Computed values

Formula	Case	Theory	Remark	Relaxation volume at charge +2, Fermi level at the top of the valence band [Å3]	V_rel (q = +2, E_F = CBM) [Å3]	∂E^f/∂ε_biax, (001) plane, tensile ε > 0, q = +2, E_F = VBM [meV/%]	Minimum ∂E_form/∂ε over orientations, uniaxial tension along [100] with lateral relaxation, charge state +2, Fermi level at E_v [meV/%]	max. dE_f/dε over orientations (uniaxial stress ∥ [100], tensile ε > 0, q = +2, E_F = E_VBM) [meV/%]
wurtzite GaN	W_Ga, minimum-energy configuration at every charge state	HSE06	not checked against measurements	6.1	18.3	-193	-79	-59